Simulation summary

GW (G0W0@PBE) run on Rb3AsSe4 (space group #217) finished: computed minimum vertical band gap = 3.076 eV
HSE06 hybrid DFT run on Si3GeC6 (space group Cm), +0.75% biaxial strain in the (100) plane finished: computed energy band gap = 1.5 eV
r2SCAN meta-GGA run on YIr3B2 (space group P6/mmm) finished: lattice parameter along the a axis = 5.449 Å, length of lattice vector c = 3.119 Å, density = 14.23 g/cm^3, mean distance to the closest neighbouring atom = 2.366 Å
GGA-PBEsol run on Mg2LaNbO6 (space group #87) finished: V/N = 14 A^3/atom